Simulation summary

r2SCAN predicts that Al3SbS4Se2 in Cm has a calculated lowest direct bandgap of 2.504 eV.
HSE06 predicts that tetragonal F5GaNa2 in P4/mmm has a calculated lowest direct bandgap of 7.387 eV.